formula, case, functional, remark, fluorine 1s ionisation energy referred to the adsorbate-free surface's vacuum level after calibration against a single measured line [eV]
bare monoclinic HfO2(-111), "F atom (bonded to C; one of 3 alike) of intact adsorbed CF4, coverage 0.76 per nm²", r2SCAN ΔSCF on r2SCAN+rVV10 geometries, "its lab check passed, but had no case like this", 695.21